With PBE0-D3(BJ)/SMD//B3LYP-D4 with no outer waters, we obtain for the aqueous complexation of [Hf(OH)<sub>2</sub>(H<sub>2</sub>O)<sub>6</sub>]²⁺ by C<sub>5</sub>H<sub>8</sub>O<sub>2</sub> yielding [Hf(C<sub>5</sub>H<sub>7</sub>O<sub>2</sub>)(OH)(H<sub>2</sub>O)<sub>4</sub>]²⁺ + 3 H<sub>2</sub>O (ligand, in any protonation state: acetylacetonate) (remark: not checked against measurements, and ωB97M-V/SMD's mean absolute error on binding constants is 8.1 log units) a log10(K<sub>eq</sub>) at T = 25 °C of 11.6.